Task: estimate the LAK on r2SCAN geometries result for an O atom (bonded to 1 In and 3 Zn; 3.09 Å from the defect) at an O vacancy holding two H (charge 0; as two H on metals; the missing O was bonded to 1 Ga and 2 Zn; nearest metals Zn at 1.7 Å, Ga at 2.2 Å, Zn at 2.6 Å, Zn at 3.3 Å and Ga at 3.7 Å) in amorphous InGaZnO4 with a low mass density of 5.53 g cm⁻³ (remark: such values missed their lab check; a learned potential made the glass; includes a lasting rearrangement of the glass).
Answer: nuclear quadrupole coupling constant C_Q of ¹⁷O 1.96 MHz